Task: estimate the r²SCAN+rVV10 result for Ge₂SbSe₃ (space group No. 11).
Answer: shear modulus 14.2 GPa, Young's modulus 35.9 GPa, Poisson ratio 0.26, density 5.38 g/cm³, hydrostatic bulk modulus 22.0 GPa and universal anisotropy index 3.2

Task: estimate the r2SCAN meta-GGA result for half-Heusler SnPtTi.
Answer: shear modulus 63.2 GPa, Young's modulus 166 GPa, Poisson ratio 0.32, density 10.1 g/cm³, hydrostatic bulk modulus 151 GPa and universal anisotropy index 0.14